compound & symmetry & system & theory & remark & result \\
\hline
NbTi$_{2}$Sb & - & slab model of the (110) surface, around 10 Å in thickness, indices relative to the ordered structure's axes & DFT-r2SCAN & - & workfunction 4.28 eV \\
Cu$_{2}$GeS$_{2}$Se & Imm2 & Zn dopant on a Cu site (ZnCu), on 1 of 10 sublattice sites & vdW-DF2 & - & N(E) within ~0.4 eV of E$_{F}$ 0.126 states/eV per atom \\
(10$\bar{1}$1)-oriented Sn$_{5}$Pt$_{2}$ surface & R$\bar{3}$m & film thickness 11.7 Å & DFT-r2SCAN & - & γ$_{surf}$ 0.53 J m⁻² \\
AlAgLa$_{4}$ & P4/mmm & neutral Ag-on-La antisite defect (AgLa) (next to 4 Ag, 1 Al and 9 La), supercell size: 24 atoms, reference: pure elements & DFT-r2SCAN & - & E$_{f}$ -0.30 eV \\
SrGeN$_{2}$ & P2$_{1}$/c & neutral N monovacancy (VN) (3-fold site), cell size N$_{atoms}$ = 32 & BEEF-vdW & - & cell spin magnetic moment 0.999 μ_B; maximum local spin moment 0.166 μ_B \\
PtTl$_{2}$Cl$_{4}$Br$_{2}$ & I4/mmm & - & DFT-HSE06 & - & E$_{form}$ -0.84 eV/atom \\
SnGe$_{3}$Si$_{6}$ & Imm2 & Ga dopant on a Si site (GaSi) (site 1 of 6), on 1 of 18 sublattice sites & DFT-PBEsol & - & calculated energy gap between occupied and unoccupied states 0.000 eV \\
(110)-oriented MoZrO$_{4}$ surface & I4$_{1}$/amd & film thickness 7.0 Å & TM & - & valence band maximum below the vacuum level 3.72 eV \\
(100)-oriented strontium peroxide surface & Cmcm & film thickness 7.7 Å & HSE12 & - & calculated band-gap energy 4.33 eV \\
(100)-oriented CuHfSi$_{2}$ surface & P4/nmm & film thickness 9.1 Å & r²SCAN+SOC & - & γ$_{surf}$ 2.11 J m⁻² \\
AgNiPt$_{4}$ & P4/mmm & - & MACE-MPA-0 (machine-learned potential) & - & single-crystal elastic constant C44 72.29 GPa; Poisson's ratio ν$_{H}$ in the Hill approximation 0.353; longitudinal wave velocity of the polycrystalline aggregate 4.076 km s⁻¹; polycrystalline transverse sound velocity 1.943 km s⁻¹; Debye temperature Θ$_{D}$ from the average sound velocity 262.4 K \\
Au$_{2}$BaO$_{2}$ & I4$_{1}$/amd & neutral Au monovacancy (VAu), cell size N$_{atoms}$ = 30 & DFT (LDA) & - & calculated max. energy gap near E$_{F}$ 1.999 eV; calculated energy gap between occupied and unoccupied states 0.000 eV \\
ScNi2B2C & I4/mmm & (100) surface, 5.0 Å film & DFT-r2SCAN & - & γ$_{surf}$ 2.57 J m⁻² \\
Fe$_{2}$Ta$_{2}$LaSr$_{3}$O$_{12}$ & P1 & F dopant on an O site (FO) (site 3 of 12), 8.33% F-doped & SOGGA & - & N(E) within ~0.4 eV of E$_{F}$ 0.307 states/eV per atom; spin polarization near E$_{F}$ -99.98 %; cell spin magnetic moment 8 μ_B; maximum local spin moment 3.596 μ_B \\
CoNa4O4 & P-1, #2 & Vac(Na)⁰ defect (site 1 of 4), supercell size: 36 atoms & DFT-r2SCAN & not the ground state & average displacement of first-nearest-neighbor atoms away from the defect site 0.138 Å; maximum displacement of a host atom from its unrelaxed position 0.232 Å \\
Nb6WMo5 & Immm & (001) surface, 6.8 Å film & DFT-PBEsol & - & calculated band-gap energy 0.00 eV \\
NiPt$_{5}$Co$_{4}$ & P4/mmm & Mn dopant on a Co site (MnCo) (site 2 of 2), 12.5% Mn-doped & DFT-PBEsol & - & N(E) within ~0.4 eV of E$_{F}$ 1.208 states/eV per atom; spin polarization near E$_{F}$ -35.66 %; cell spin magnetic moment 20.98 μ_B; maximum local spin moment 3.348 μ_B \\
Al$_{2}$PdPt$_{8}$ & C2/m & - & DFT-PBEsol & without LO-TO splitting & highest optical phonon frequency at Γ 311 1/cm \\
InCu$_{2}$LaGe & P4/nmm & - & DFT-PBEsol & - & lowest zone-center optical phonon frequency (negative if imaginary) 60.51 1/cm \\
(100)-oriented CdCaBaSb$_{2}$ surface & Cmc2$_{1}$ & film thickness 4.7 Å & r²SCAN+D3(BJ)-ATM & - & electron affinity 2.93 eV \\
VTi$_{2}$Se$_{6}$ & C2/m & - & HSE06+D3(BJ) & - & N(E) within ~0.4 eV of E$_{F}$ 0.179 states/eV per atom; spin polarization near E$_{F}$ 26.80 %; maximum local spin moment 1.661 μ_B \\
MoSeTe & P6$_{3}$mc & - & CHGNet 0.3.0+D3(BJ) (machine-learned potential) & - & atomic volume 21.8 Å3/atom \\
Sn$_{2}$CaBa$_{3}$Sb$_{4}$ & C2 & - & DFT-PBEsol & - & mass density 5.875 g/cc; mean nearest-neighbour (NN) spacing 3.209 Å; a-axis length 8.630 Å; lattice parameter b 9.829 Å; lattice parameter c 8.597 Å; ∠(a, c) of the conventional cell 114.2 degrees \\
Al$_{4}$NiRh$_{2}$Ir & R$\bar{3}$m & - & r²SCAN+rVV10 & doubtful: it includes the strain energy of another functional's geometry & E$_{form}$ -0.96 eV/atom \\
(10$\bar{1}$0)-oriented Al$_{4}$PtSi surface & R$\bar{3}$m & film thickness 4.9 Å & DFT-r2SCAN & - & γ$_{surf}$ 1.27 J m⁻² \\
W$_{6}$Ta$_{5}$Ti & C2/m & neutral W monovacancy (VW) (next to 6 Ta and 2 Ti), supercell size: 24 atoms, reference: pure elements & GAM & doubtful: it includes the strain energy of another functional's geometry & E$_{f}$ 4.88 eV \\
Ni$_{3}$PtSi$_{5}$ & P3m1 & In dopant on a Si site (InSi) (site 5 of 5), on 1 of 20 sublattice sites & DFT (LDA) & - & N(E) within ~0.4 eV of E$_{F}$ 0.308 states/eV per atom \\
(100)-oriented Ga$_{5}$P$_{2}$Sb$_{3}$ surface & Imm2 & film thickness 4.1 Å & r²SCAN+SOC & doubtful: it includes the strain energy of another functional's geometry & γ$_{surf}$ 0.49 J m⁻² \\
V2OH2F2 & C2/c & - & r²SCAN+rVV10 & - & magnetic moment 0.57 μB/atom \\
Sc5Ge3 & P63/mcm & W substituting for Sc (8-fold site), 1 in 20 & DFT-r2SCAN & - & a-axis length 7.930 Å; lattice parameter c 5.811 Å; average nearest-neighbor distance at the 8-coordinate dopant site 2.776 Å; relative change in mean atomic volume -1.972 % \\
ZrTiPt10 & C2/m & - & SCAN+rVV10 & doubtful: it includes the strain energy of another functional's geometry & E$_{form}$ -0.76 eV/atom \\
(11$\bar{2}$0)-oriented SnGaCu surface & R$\bar{3}$m & film thickness 10.7 Å & DFT-HSE06 & doubtful: it includes the strain energy of another functional's geometry & γ$_{surf}$ 0.67 J m⁻² \\